{"compound": "gallium antimonide", "space_group": "F4̄3m", "system": "substitutional B on the Ga site at the Sb-core 30° Shockley partial, Burgers vector 1/6⟨112⟩, line along ⟨110⟩, glide plane (111), core structure: glide set, with its core atoms paired along the line, one defect per 17.3 Å of line", "method": "r²SCAN", "shortest interatomic distance from B in the bulk crystal (charge state 0) [angstrom]": 2.37, "Löwdin charge of B in the bulk, charge state 0 [e]": -0.61, "ΔV_rel (bulk, q = 0) [Å3]": -25.3}